Computed values

1. elpasolite Rb$_2$KScF$_6$: r2SCAN ρ$_{calc}$ 3.34 g/cm3, signed distance to the hull of all other phases (positive above) 10 meV atom⁻¹, crystal binding energy relative to isolated atoms 4.71 eV atom⁻¹